DFT results

| Formula | System | Method | Remark | ¹³⁹La isotropic hyperfine coupling constant [MHz] | Anisotropic ¹³⁹La hyperfine coupling constant b (A∥ = a + 2b) [MHz] |
|---|---|---|---|---|---|
| A-La₂O₃ | nitrogen substitutional on oxygen paired with a nitrogen substitutional on oxygen, charge +3, spin 1/2, on the O site with 4 La at a mean 2.39 Å and the O site with 4 La at a mean 2.39 Å, about Ci symmetry, nucleus: La with 6 O at 2.34 to 2.71 Å and 1 N at 2.98 Å, 2.98 Å from the atom with the most spin, mean of 2 alike | hybrid DFT (HSE06) | the isotropic part lacks core polarization | -3.69 | 0.24 |